Computed values

PET-OMat-S (machine-learned potential) predicts that ZrIr$_2$Co in P4/mmm, No. 123 has a formation energy per atom of -0.56 eV atom⁻¹.
HSE06@PBE predicts that NaLiB2C2 in P-6m2 (+3% uniaxial strain along [0001], other dimensions held) has a calculated band gap E$_g$ of 1.57 eV.
PBEsol gives HfFeMg$_4$ in F$\bar{4}$3m, No. 216 (remark: not the ground state) an electronic density of states near the Fermi level (within about 0.2 eV) of 0.674 states/eV per atom, a spin polarization around the Fermi energy of -1.97 % and a maximum spin magnetic moment on a single atom of 2.609 Bohr magnetons.
AM05 predicts that Sc$_4$SiGeS$_2$ in P2/m, No. 10 has a formation energy per atom of -1.37 eV atom⁻¹.